Calculated properties

binary-encounter-Bethe (BEB) theory on G0W0 levels//ωB97X-D3(BJ) predicts that gaseous AlH(NEtMe2) (name: (ethyldimethylamine)hydridoaluminium) (remark: not checked against measurements) has an ionization rate constant Kiz for Maxwellian electrons at Te = 2 eV of 2.4e-15 m³/s, an ionization rate constant Kiz for Maxwellian electrons at Te = 3 eV of 1e-14 m³/s, an ionization rate constant Kiz for Maxwellian electrons at Te = 5 eV of 4.3e-14 m³/s and an ionization rate constant Kiz for Maxwellian electrons at Te = 10 eV of 1.6e-13 m³/s.